Simulation summary

When In<sub>2</sub>SrLiCl<sub>5</sub> (space group Cmc2<sub>1</sub>) is calculated with r2SCAN+rVV10, the size of the Sr NMR quadrupolar coupling C<sub>Q</sub> is 26.5 MHz and the Sr NQR frequency ν<sub>NQR</sub> (highest line) is 4.37 MHz.

When AuBa<sub>2</sub>O<sub>3</sub> (space group Cmcm) is calculated with r²SCAN, the Ba 5p orbital occupancy per atom is 5.9, the occupied Ba 5p band center relative to the valence band maximum is -11.23 eV, the Au 5d orbital occupancy per atom is 9.1, the occupied Au 5d band center relative to the valence band maximum is -3.34 eV, the O 2p orbital occupancy per atom is 5.3 and the occupied O 2p band center relative to the valence band maximum is -1.91 eV.

We ran r²SCAN on Ga<sub>4</sub>Rh<sub>2</sub>Zr<sub>3</sub> (space group P-6) and found that its ratio of absorption cross-section to particle volume for a small sphere suspended in water at wavelengths of 400 to 700 nm is 13 μm²/μm³ and its ratio of absorption cross-section to particle volume for a small sphere suspended in water at wavelengths of 700 to 1350 nm is 3.6 μm²/μm³.

We ran r²SCAN on Zn<sub>7</sub>Ni<sub>5</sub>Sr (space group Imm2) and found that its cell volume per atom is 13.9 Å^3/atom.

When Au<sub>2</sub>Pt<sub>4</sub>Pd (space group Cmmm) is calculated with r²SCAN, the density of states at the Fermi energy including spin-orbit interaction is 1.07 per eV per atom.

We ran r²SCAN on GaCu<sub>2</sub>La (space group P6<sub>3</sub>/mmc) and found that its optical reflectivity R at 450 nm is 45 %, its optical reflectivity R at 550 nm is 59 %, its optical reflectivity R at 633 nm is 59 % and its optical reflectivity R at 650 nm is 59 %.

We ran r2SCAN+rVV10 on BiN<sub>9</sub> (space group P-1) and found that its Bi 6s orbital occupancy per atom is 1.9, its occupied Bi 6s band center relative to the valence band maximum is -9.35 eV, its Bi 6p orbital occupancy per atom is 1.6, its occupied Bi 6p band center relative to the valence band maximum is -5.11 eV, its N 2p orbital occupancy per atom is 3.2 and its occupied N 2p band center relative to the valence band maximum is -4.75 eV.

When GaNa<sub>2</sub>KI<sub>4</sub> (space group P2/m) is calculated with r2SCAN+rVV10, the valence-band separation E<sub>v1</sub> − E<sub>v2</sub> is 0.80 eV.

When IrTlLiF<sub>6</sub> (space group C2/c) is calculated with r²SCAN, the first-neighbor distance r(Ir–F) is 1.93 angstrom, the first-neighbor distance r(Li–F) is 1.98 angstrom and the first-neighbor distance r(Tl–F) is 2.72 angstrom.

We ran r²SCAN on Sn<sub>2</sub>Zn<sub>4</sub>Zr<sub>3</sub> (space group C2/m) and found that its Sn 5p orbital occupancy per atom is 3.4 and its normalized first moment of the occupied Sn 5p projected density of states about E<sub>F</sub> is -3.36 eV.

When Y4PdBi (space group P21/m) is calculated with r²SCAN, the (ρλ)_max (worst transport axis) is 44.4 ×10⁻¹⁶ Ω m² and the current spin polarisation P is 13 %.

We ran r2SCAN+rVV10 on C<sub>8</sub>H<sub>8</sub>INO<sub>4</sub>S (space group P-1) and found that its mean atoms-in-molecules (AIM) charge on C is 0.20 e, its mean atoms-in-molecules (AIM) charge on H is 0.22 e, its mean atoms-in-molecules (AIM) charge on O is -1.32 e, its mean atoms-in-molecules (AIM) charge on N is -1.45 e, its mean atoms-in-molecules (AIM) charge on S is 3.22 e and its mean atoms-in-molecules (AIM) charge on I is 0.16 e.